Computed values

Crystal & Space group & System & Theory & Remark & Nearest-neighbour K–Ge distance, charge state -2 [angstrom] & Displacement of K from the lattice site in charge state -2 [angstrom] \\
\hline
ordered Ge$_{0.25}$Si$_{0.75}$ & P$\bar{4}$m2 & K$_\text{Si}$, at the 2g position of the ordered alloy, a site surrounded by 2 Si and 2 Ge atoms at 2.38 Å on average & hybrid DFT (HSE06) & this charge state isn't settled & 3.10 & 1.11 \\